{"formula": "α-Al2O3", "sg": "R-3c", "case": "interstitial C, charge +2", "xc": "r2SCAN", "remark": "such values missed their lab check, which had only other elements; metastable, as the same atoms form a lower defect", "initial-state chemical shift of the aluminum 2p binding energy for one atom 2.0 Å from the centre of the defect, referenced to the perfect lattice [eV]": 0.47, "aluminum 2p initial-state chemical shift in binding energy, referenced to the perfect lattice and averaged over the 2 atoms in the lower-valued of 2 distinct sets lying 2.4 Å from the centre of the defect [eV]": 0.99, "initial-state Al 2p core-level binding energy shift relative to the pristine crystal for an atom 2.4 Å from the defect center (higher value of 2 inequivalent site types at that distance) [eV]": 1.21, "initial-state Al 2p core-level binding-energy shift relative to the perfect crystal (single atom 2.9 Å from the defect center, lower value of the 2 inequivalent sites at that distance) [eV]": 0.88, "initial-state Al 2p core-level binding energy shift relative to the pristine crystal for an atom 2.9 Å from the defect center (higher value of 2 inequivalent site types at that distance) [eV]": 0.96}